First-principles data

[r2SCAN] amorphous InGaZnO4, O atom (bonded to 1 In, 1 Ga and 1 Zn; 3.56 Å from the defect) at an O vacancy (charge +2; the missing O was bonded to 1 Ga and 2 Zn; nearest metals Zn at 2.3 Å, Zn at 3.0 Å, Ga at 3.4 Å, Zn at 3.5 Å and Ga at 3.6 Å) (remark: such values missed their lab check; a learned potential made the glass; includes a lasting rearrangement of the glass): ¹⁷O QCC (C_Q) = 3.99 MHz, EFG asymmetry parameter η = 0.76